First-principles data

| formula | space group | system | experimental value | theory | remark | result |
|---|---|---|---|---|---|---|
| rhombohedral AlO6ScY2 | #146 | - | - | LDA | - | hole effective mass (harmonic mean over directions) 1.764 m_e |
| rhombohedral F4PbSr | #166 | - | - | RPBE+D3 | - | hole effective mass (harmonic mean over directions) 4.703 m_e |
| K4I3Cl | Im-3m | - | - | r2SCAN | - | hole effective mass (harmonic mean over directions) 0.822 m_e; polycrystalline shear modulus in the Voigt-Reuss-Hill approximation 7.87 GPa; Young's modulus E in the Hill approximation 20.22 GPa; elastic stiffness constant C11 38.27 GPa; elastic stiffness constant C12 4.31 GPa; elastic stiffness constant C44 4.43 GPa |
| tetragonal Ca2O6ScV | #87 | - | - | PBE | doubtful | hole effective mass (harmonic mean over directions) 2.241 m_e |
| monoclinic NbO4Y | #4 | - | - | PBE | - | hole effective mass (harmonic mean over directions) 1.982 m_e; polycrystalline shear modulus in the Voigt-Reuss-Hill approximation 69.89 GPa; Young's modulus E in the Hill approximation 178.1 GPa |
| orthorhombic AsBiCl8Tl2 | #71 | - | - | LDA | - | hole effective mass (harmonic mean over directions) 0.491 m_e |
| Li7AgAuN3 | R3m | - | - | PBE+D3 | - | hole effective mass (harmonic mean over directions) 1.553 m_e |
| rhombohedral ClNZr | #166 | atomically thin sheet, 2 layers | - | LDA | - | hole effective mass (harmonic mean over directions) 1.570 m_e |
| monoclinic Ge2P3Si | #8 | - | - | PBE+D3(BJ) | doubtful: the gap is so narrow that the bands may be inverted | hole effective mass (harmonic mean over directions) 0.247 m_e |
| monoclinic Al2BP3 | #6 | - | - | PW91 | - | hole effective mass (harmonic mean over directions) 0.338 m_e |
| GeSSe | P3m1 | - | - | r2SCAN+D3(BJ) | doubtful | hole effective mass (harmonic mean over directions) 0.527 m_e |
| tetragonal Al2Ga2N3P | #121 | - | - | LDA | - | hole effective mass (harmonic mean over directions) 0.666 m_e; mixing enthalpy with respect to P-4m2 GaAlP2 and P-4m2 GaAlN2 211.4 meV atom⁻¹ |
| monoclinic BiSb2ScTe6 | #8 | - | - | LDA | - | hole effective mass (harmonic mean over directions) 0.712 m_e |
| tetragonal ordered Mg0.5Zn0.5Te | #115 | - | - | PBE | - | hole effective mass (harmonic mean over directions) 0.285 m_e; maximum phonon frequency at Γ (simulation cell) 263.9 cm-1; mixing enthalpy with respect to F-43m ZnTe and F-43m MgTe 15.77 meV atom⁻¹ |
| In2AlGaO6 | R3 | - | - | r2SCAN | doubtful | hole effective mass (harmonic mean over directions) 1.876 m_e |
| La8O4SeS7 | P1 | - | - | PBE+D3(BJ) | doubtful | hole effective mass (harmonic mean over directions) 1.371 m_e |
| orthorhombic In2O8TaV | #38 | - | - | r2SCAN | doubtful | hole effective mass (harmonic mean over directions) 1.832 m_e |
| tetragonal Ba2CaO12PbZr4 | #139 | - | - | WC | doubtful | hole effective mass (harmonic mean over directions) 1.305 m_e |
| orthorhombic GeHfO8SiSn | #47 | - | - | PBE | - | hole effective mass (harmonic mean over directions) 1.991 m_e; polycrystalline shear modulus in the Voigt-Reuss-Hill approximation 101.9 GPa; Young's modulus E in the Hill approximation 261.7 GPa; maximum phonon frequency at Γ (simulation cell) 867.9 cm-1; ν (Hill average) 0.284; vL (polycrystal) 7.125 km s⁻¹ |
| tetragonal CuI | - | - | CuI (γ, F-43m): hole mass 1.4 m_e | r2SCAN+D3(BJ) | - | hole effective mass (harmonic mean over directions) 0.593 m_e |
| MgCdGe2O6 | R3 | - | - | PBE | - | hole effective mass (harmonic mean over directions) 2.206 m_e |
| monoclinic Al2Ga2SSe5 | #8 | - | - | rev-vdW-DF2 | - | hole effective mass (harmonic mean over directions) 0.971 m_e |
| Sc8AlInN10 | P2/m | - | - | LAK | - | hole effective mass (harmonic mean over directions) 0.459 m_e |
| monoclinic Cs2PdPt2S4 | #12 | - | - | PBEsol | doubtful | hole effective mass (harmonic mean over directions) 2.246 m_e |